Calculated properties

When interstitial oxygen close to the interface of a-HfO2 on 1L WSe2 (0.1 Å into the monolayer WSe2 from interface 1, bonded to 1 Hf + 1 Se at charge 0, bonded to 3 Hf at charge -2) is calculated with HSE06+D3(BJ) (remark: one site in one model; one charge is only metastable; includes a wider rearrangement of the stack; the defect moves or rebonds away from this site; not converged with the cell's size; its depth differs with its charge; this method missed its lab check; includes rebonding), the vertical level above valence band of monolayer WSe2 (charge -1 to -2) is 1.05 eV, the relaxation energy after the vertical transition (charge -1 to -2) is 2.30 eV and the mass-weighted displacement ΔQ between the charge states (-1/-2) is 30.3 amu^½ Å.